[r2SCAN+D3(BJ)] Be2Al2Si2P3N3 in P1 (remark: doubtful: it includes the strain energy of another functional's geometry): energy of mixing ΔE_mix (reference states: BeAlSiN3 and BeAlSiP3, both in space group Cc) = 274.7 meV/atom